Task: estimate the r²SCAN result for In3Li [No. 221] (with the lattice vectors of In3Ga) (remark: doubtful: the k-mesh, or the interpolation on it, may be too coarse).
Answer: density of states within about 0.2 eV of the Fermi level 0.456 states/eV per atom and mean Fermi velocity 10.64 10⁵ m/s